Simulation summary

Compound	Symmetry	Method	Result
TlAgMg2F6	#225	r2SCAN with spin–orbit coupling	valence-band spin splitting 0.00 meV; valence-band spin-splitting constant 0.00 eV Å; energy separation of the spin-split conduction bands 0.00 meV; spin-splitting coefficient αCB 0.00 eV Å
PbTcF6	#12	DFT (r2SCAN)	F 2p electron count per atom (filled states) 5.6; barycentre of the filled part of the F 2p band referenced to the valence band edge Ev -4.06 eV
BaGeMoO6	#149	r2SCAN shifted to the HSE06 gap	long-wavelength refractive index 2.06; ε_inf 4.25; index of refraction n for 589 nm light 2.14; long-wavelength birefringence 0.089; Δn at 589 nm 0.104; Abbe coefficient 18
K2InCl4F	#123	r2SCAN+rVV10	Cl 3p electron count per atom (filled states) 5.6; barycentre of the filled part of the Cl 3p band referenced to the valence band edge Ev -1.14 eV; F 2p electron count per atom (filled states) 5.6; barycentre of the filled part of the F 2p band referenced to the valence band edge Ev -3.36 eV
K2HgSnPo4	#121	r2SCAN+rVV10	calculated smallest direct gap 0.47 eV; calculated band gap including spin-orbit coupling 0.00 eV
DyHg2	P6/mmm	DFT (r2SCAN)	elastic constant C11 152 GPa; elastic constant C12 70.4 GPa; elastic constant C13 44.4 GPa; elastic constant C33 90.3 GPa; elastic constant C44 27.8 GPa
Ba2TaN3	#15	DFT (r2SCAN)	elastic constant C44 23.5 GPa; elastic constant C55 39.6 GPa; elastic constant C66 18.9 GPa; elastic constant C15 -11.4 GPa; elastic constant C25 -8.5 GPa; elastic constant C35 -4.9 GPa
C8H9FN6O	#2	r2SCAN with spin–orbit coupling	r2SCAN+SOC band gap 3.17 eV